Computed values

detailed balance with unit sticking on r2SCAN+rVV10//rev-vdW-DF2 predicts that SiF<sub>3</sub>I on Si-terminated HfSi(210) (b < c < a setting) (remark: the same calculation in rev-vdW-DF2 missed its lab check on binding energies) has a log10 of the desorption rate constant in s⁻¹ (200 °C) of 8.8, a log10 of the desorption rate constant in s⁻¹ (300 °C) of 10.0 and a log10 of the desorption rate constant in s⁻¹ (400 °C) of 10.8.

detailed balance with unit sticking on r2SCAN+rVV10//rev-vdW-DF2 gives CH3CH(CH3)NCHCH3 adsorbed on Al/Cu-terminated η2-CuAl(001) (axes b < c < a) (remark: the same calculation in rev-vdW-DF2 missed its lab check on binding energies) a log10 of the desorption rate constant in s⁻¹ (200 °C) of 1.1, a log10 of the desorption rate constant in s⁻¹ (300 °C) of 4.1 and a log10 of the desorption rate constant in s⁻¹ (400 °C) of 6.3.